Computed values

monoclinic HfO2(001) sandwiched between Ti3AlC(001) electrodes, Ti vacancy (in the electrode's outer plane; nearest its centre are C at 2.1 Å, Al at 2.4 Å and Al at 2.6 Å) in a stack
functional: PBEsol on r²SCAN geometries
remark: atoms' shifts narrowly missed their lab check; one small model of the interface; atoms move off their sites; the stack's own moments are left out
initial-state contribution to the defect-induced Ti 2p binding-energy shift of an atom 3.0 Å from the defect's center: -0.15 eV
initial-state contribution to the defect-induced Al 2p binding-energy shift of an atom 3.1 Å from the defect's center: 0.01 eV
initial-state contribution to the defect-induced Hf 4f binding-energy shift of an atom 3.4 Å from the defect's center: 0.03 eV
initial-state contribution to the defect-induced O 1s binding-energy shift of an atom 3.6 Å from the defect's center: 0.17 eV
initial-state contribution to the defect-induced Hf 4f binding-energy shift of an atom 3.6 Å from the defect's center: -0.04 eV
initial-state contribution to the defect-induced Ti 2p binding-energy shift of an atom 3.6 Å from the defect's center: -0.10 eV